Simulation summary

At the scalar-relativistic r2SCAN level, an isolated pair of neutral Re and Tl atoms (lowest electronic state found) shows a highest occupied orbital energy (1.6 Å apart) of -4.56 eV, a highest occupied orbital energy (1.8 Å apart) of -4.50 eV, a highest occupied orbital energy (2 Å apart) of -4.45 eV, a highest occupied orbital energy (2.2 Å apart) of -4.17 eV, a highest occupied orbital energy (2.4 Å apart) of -4.35 eV and a highest occupied orbital energy (2.6 Å apart) of -4.00 eV.
According to LAK on r2SCAN geometries, an O atom (bonded to 4 In and 1 Zn; 3.34 Å from the defect) at an O vacancy holding two H (charge +2; as one H on metal and a hydroxyl; the missing O was bonded to 2 In and 1 Zn; nearest metals Zn at 1.8 Å, In at 2.2 Å, In at 2.5 Å, In at 3.4 Å and In at 3.4 Å) in amorphous In-Zn oxide (In:Zn = 5:1) (remark: such values missed their lab check; a learned potential made the glass) has a quadrupole coupling C_Q of ¹⁷O of -1.67 MHz.
According to PBEsol (partly with r2SCAN force constants) + T-matrix, a Cu-for-Al substitution (Cu_Al) in α-Al₂O₃ (R3̄c, #167) (neutral, 2 unpaired electrons) (remark: not checked against measurements; leaves out scattering by the defect's spin or reorientation) has a lowest resonant phonon-scattering frequency (sharp or broad, from the scattering phase shifts) of 8.7 THz.
At the DD-PBE0 on r2SCAN geometries level, interstitially incorporated Pt in amorphous Si₃N₄ (charge +1, Fermi level at mid-gap, mean over cells' lowest sites) (remark: not checked against measurements; a learned potential made the glass; the guest binds to a flaw of the glass in some cells) shows a solution energy (against a free Pt atom) of -2.68 eV.
According to rev-vdW-DF2, the N-terminated (101̄1) surface of epsilon-phase TaN containing one C-on-Ta point defect at a depth of 0.9 Å (C relaxes off the site) (remark: a host atom moved far off its site) has a distance from C to the nearest Ta of 2.07 Å.
At the HSE level, the Si-N pair (Si_C–Nᵢ) in 4H-SiC (P6₃mc, #186) (in its lowest form at each charge) (remark: not checked against measurements) shows a change in formation energy at a hydrostatic volume change of -1.5% (charge +1, Fermi level at the valence band top) of 390 meV, a change in formation energy at a hydrostatic volume change of +1.5% (charge +1, Fermi level at the valence band top) of -386 meV, a change in formation energy at -2% biaxial strain in the (001) plane (charge +1, Fermi level at the valence band top) of 853 meV, a change in formation energy at +2% biaxial strain in the (001) plane (charge +1, Fermi level at the valence band top) of -684 meV, a change in formation energy at -1% strain under uniaxial stress along [100] in the most favourable orientation (charge +1, Fermi level at the valence band top) of 6 meV and a change in formation energy at +1% strain under uniaxial stress along [100] in the most favourable orientation (charge +1, Fermi level at the valence band top) of -232 meV.
At the RPBE//rev-vdW-DF2 level, the surface reaction HCOOH_ads → HCOO_ads + H_ads on Mo(110) with 2.9 × 10¹⁴ cm⁻² of preadsorbed (CH₃)₃CN (1.75 nm² cell) (remark: the clean surface's cell may differ in width) shows an energy of the transition state less that on the clean surface, both relative to the gas of 0.61 eV.
At the detailed balance with unit sticking on optB88-vdW//rev-vdW-DF2 level, the CH₃CH₂OH adsorbate on Pt(111) (remark: the same calculation in rev-vdW-DF2 missed its lab check on binding energies) shows a log10 of the desorption rate constant in s⁻¹ (200 °C) of 9.0, a log10 of the desorption rate constant in s⁻¹ (300 °C) of 10.2 and a log10 of the desorption rate constant in s⁻¹ (400 °C) of 11.0.
At the PBEsol (partly with r2SCAN force constants) + T-matrix and Boltzmann transport level, a N-for-O substitution (N_O) in ZnO (charge +1, 2 unpaired electrons, no free-carrier scattering, 1e20 defects/cm³, averaged over directions) (remark: the same calculation in r2SCAN missed its lab check on dopants that give free carriers; the defect's scattering is probably a little low; leaves out scattering by the defect's spin or reorientation; from a small supercell, whose images affect the defect strongly; sensitive to a small gap between the defect's levels) shows a lattice thermal conductivity at 300 K (with only the defect's force-constant change) of 34.6 W/(m K).
According to r2SCAN on HSE06 geometries, Pt on Ga's site in wurtzite GaN (P63mc) (charge +2, spin 1/2, about Cs symmetry, nucleus: Ga with 4 N at 1.92 to 2.01 Å, 3.21 Å from the atom with the most spin, mean of 4 alike) (remark: the isotropic part lacks core polarization; in a test radical the isotropic part was over 25% off the all-electron value) has an isotropic ⁶⁹Ga hyperfine coupling a of -18.2 MHz and an axial ⁶⁹Ga hyperfine coupling b (A∥ = a + 2b) of -0.98 MHz.
At the DD-PBE0 on HSE06 geometries level, the Au-Se pair (Au_Si–Se_Si) in Si (charge +2, spin 1/2, about Cs symmetry, nucleus: Si with 4 Si at 2.35 to 2.36 Å, 3.76 Å from the atom with the most spin, mean of 2 alike) (remark: the isotropic part lacks core polarization) shows an isotropic ²⁹Si hyperfine coupling a of -15.0 MHz and an axial ²⁹Si hyperfine coupling b (A∥ = a + 2b) of -4.62 MHz.
According to r2SCAN+rVV10, the reaction Be (adatom) + Ga (top layer) → Be (top layer) + Ga (adatom) (incorporation of an adatom) on pristine GaP(110) (1.25 nm² cell) has a change in the cell's outward dipole (with Be in the top layer, and the Ga atom that it displaced as an adatom nearby, from the slab with Be as an adatom) of 0.11 e Å.
According to r2SCAN+rVV10, the reaction O-SiH2I* + OH → O-SiHI* + H2O (hydrogen abstraction by a radical; following O-H* + SiH2I2 → O-SiH2I* + HI; the grafted Si is bonded to one O of the surface) on α-cristobalite SiO2(101) with 4.9 single silanols per nm² (1.63 nm² cell) (remark: the saddle may be that of another motion) has a O-H distance at the transition state (a bond that the reaction forms) of 2.67 Å and a Si-H distance at the transition state (a bond that the reaction breaks) of 1.48 Å.
At the r²SCAN level, P on Si's site near the interface of SiO2 on Si0.75Ge0.25(001) strained to Si (1.1 Å into the amorphous SiO2 from interface 1, at a site bonded to 4 O) (remark: one site in one model; one charge is only metastable; the same calculation in HSE06 missed its lab check) shows a transition level above valence band of Si0.75Ge0.25 (+1/0) of 1.33 eV, a transition level above valence band of Si0.75Ge0.25 (+1/-1) of 0.60 eV and a transition level above valence band of Si0.75Ge0.25 (0/-1) of -0.12 eV.
At the r2SCAN on HSE06 geometries level, a Zn-for-La substitution (Zn_La) in hexagonal La₂O₃ (charge 0, spin 1/2, about Cs symmetry, nucleus: Zn with 4 O at 2.00 to 2.11 Å, part of the defect, 3.33 Å from the atom with the most spin) (remark: a lower, rearranged state exists) shows a quadrupole coupling eQVzz/h of ⁶⁷Zn of 23.5 MHz and a net spin on the atom (in its Voronoi cell) of -0.003 electrons.
According to r2SCAN with half a core hole, an O atom (neighbours Ga at 1.79 Å (which has 4 O), Zn at 1.92 Å (3 O), Zn at 1.93 Å (4 O); 2.71 Å from the defect) at an O vacancy (charge 0; the missing O was bonded to 1 Ga and 2 Zn; nearest metals Ga at 1.6 Å, Zn at 1.6 Å, Zn at 1.7 Å, Zn at 3.2 Å and Ga at 3.3 Å) in amorphous Ga-Zn-O with Ga:Zn = 1:5 (remark: such values missed their lab check; a learned potential made the glass) has a shift of the onset of the O K-edge absorption (relative to the same atom without the defect) of -0.16 eV and a shift of the centroid of the O K-edge absorption (relative to the same atom without the defect) of -0.10 eV.